Simulation summary

Compound  Symmetry  Case  Functional  Remark  Highest phonon wavenumber at q = 0 (without LO–TO splitting) [cm⁻¹]
ScCu2GaO4  P-3m1  -3% biaxial strain in the (0001) plane  GGA-PBE  without LO-TO splitting  723
marcasite-type RuSb2  Pnnm  -  MACE-MPA-0 (machine-learned potential)  without LO-TO splitting  229